Crystal  Symmetry  Case  Functional  Result
CrAlF5  C2/m, No. 12  -  r²SCAN+U+rVV10  E_f -3.36 eV/atom
Li3NaCl4  Cmmm, No. 65  -  HSEsol  V/N 17.6 Å³/atom
FeAgRb2Cl6  I4/m, No. 87  -  r²SCAN+U+rVV10  net magnetic moment μ 0.00 μB per atom
NiRb2F5  P4/mmm, No. 123  double counting: following, kelvin: 600  PBEsol+DMFT at 600 K  magnetic-ion share of the DMFT DOS at the gap edge where that share is smaller (0 if gapless or if a wide band sets the gap) 49 %
Cs2Ni3Se4  Fmmm  -  DFT-r2SCAN  net magnetic moment μ 0.00 μB per atom
Bi2AlS4I  C2/m  -  optB86b-vdW  net magnetic moment μ 0.00 μB per atom
ScY2B4N  P6_3/mmc, No. 194  -  r²SCAN, quasi-harmonic to first order  average linear CTE at 300 K (r2SCAN) 6.9 10⁻⁶/K; linear thermal expansivity α averaged from 300 K to 1000 K using the r2SCAN meta-GGA 8.6 10⁻⁶/K; average Grüneisen parameter at 300 K (r2SCAN) 1.39; r2SCAN thermal pressure coefficient at 300 K 3.53 MPa/K
CaGe2  I4_1/amd, No. 141  -  DFT-r2SCAN  V/N 22.9 Å³/atom